Calculated properties

PBEsol on r²SCAN+rVV10 geometries run on a free-standing (001) film of 6 cation layers cut from polar orthorhombic (Pca21) ZrO2, polar axis c, with 3 H2O taken up on each face and 1 × (H⁺ taken off on the positive face and H⁺ added on the negative face) per 27 Å² cell (remark: not checked against measurements; rough, as the bare film leaves this phase) finished: ΔE per cell for H₂O uptake by the bare film (ΔE < 0 is favorable) = -7.340 eV
PBEsol on r²SCAN+rVV10 geometries run on unsupported (112) nanosheet comprising 8 cationic layers of t-Hf₀.₅Zr₀.₅O₂ (P42/nmc), indices based on a 3.6 × 3.6 × 5.2 Å unit cell, layered Hf/Zr ordering, 3 adsorbed H₂O per face, 37 Å² surface cell (remark: the same calculation in r2SCAN+rVV10 missed its lab check; it may have no barrier to the lower form; rough, as the bare film leaves this phase; only metastable) finished: adsorption energy per H₂O relative to the bare film (negative if favorable) = -1.331 eV
r²SCAN on r²SCAN+rVV10 geometries run on a free-standing (011) film of 5 cation layers cut from polar orthorhombic (Pmn21) HfO2, indexed on a 3.4 × 5.1 × 3.8 Å cell, 1×2 cell, with 1 × (O²⁻ added on the positive face and O²⁻ taken off on the negative face) per 87 Å² cell (remark: not checked against measurements; includes the effect of the field from its faces' net charge; it may have no barrier to the lower form; rough, as the bare film leaves this phase; only metastable) finished: formation energy per surface charge pair, referenced to the bare film (negative values are favorable) = 4.419 eV